compound  case  method  N-H bond distance (most positive H) [Å]  zero-point energy (ZPE) [kJ/mol]  silver coordination number (CN)
[Ag(C3H4N2)2]⁺(aq)  linear, singlet, ligand bound by 2 ring N, protonated at ring N ×2; ligand, in any protonation state: pyrazole  B3LYP-D4/C-PCM with no outer waters  1.018  383.0  2